HSE06 with spin-orbit coupling run on orthorhombic BaHfSe3 [Pnma] finished: band gap by HSE06 with spin-orbit coupling = 0.67 eV, inversion energy by HSE06 (negative if inverted) = 0.67 eV
HSE06 with spin-orbit coupling run on cubic MgHg3Te4 [P-43m] finished: band gap by HSE06 with spin-orbit coupling = 0.47 eV, inversion energy by HSE06 (negative if inverted) = 0.47 eV